## MgCoGe (magnesium cobalt germanide) (space group #129)
r2SCAN+rVV10 results
computed energy band gap: 0.00 eV

## 2H-PbI₂
hybrid DFT (HSE06) results
computed energy band gap: 3.09 eV
experiment: band gap 2.6 eV (300 K)

## LiAgCl₄ (lithium silver chloride) (space group #12)
DFT (r2SCAN) results
mean atomic volume: 23.0 Å³/atom

## NaNbB4 (space group Cmmm)
DFT-PBE results
mean atomic volume: 10.7 Å³/atom

## NaVN₂ (sodium vanadium nitride) (space group #92)
DFT-PBE results
enthalpy of formation: -0.73 eV atom⁻¹

## Rb2Ca(SeO3)2 (space group R-3m)
DFT (r2SCAN) results
ρ: 3.98 g/cc
energy above the lowest-energy combination of other phases: -23 meV per atom
cohesive energy E_c: 4.15 eV atom⁻¹

## ordered KW₁.₅Mo₁.₅Te₃ (space group #6), non-spin-polarized
r2SCAN+rVV10 results
enthalpy of formation: -0.38 eV atom⁻¹

## ordered NiTe₀.₂₅Se₀.₇₅ (space group #25)
DFT (r2SCAN) results
net spin moment: 0.00 Bohr magnetons per atom

## perovskite CdVO3 (space group Pnma), double counting: following, kelvin: 600
PBEsol+DMFT at 600 K, paramagnetic results
band gap of the paramagnetic state from DMFT: 0.0 eV
DFT+DMFT mass enhancement factor: 2.1
DMFT electronic specific heat coefficient per formula unit: 15.9 mJ/(mol K²)
maximum persistent local magnetic moment along one axis in the paramagnetic state (DMFT): 0.6 μB
maximum DMFT instantaneous local moment √⟨m_z²⟩: 1.58 μB

## MnF4 (space group Pna21)
r2SCAN+U results
ρ: 3.83 g/cc
energy above the lowest-energy combination of other phases: 6 meV per atom

## CsCuI₂ (cesium copper iodide) (space group #15)
r2SCAN+rVV10 results
net spin moment: 0.00 Bohr magnetons per atom

## Tb₃Nb₂B₁₀ (terbium niobium boride) (space group #191), non-spin-polarized
DFT-PBE results
shear modulus: 196 GPa
modulus of elasticity: 448 GPa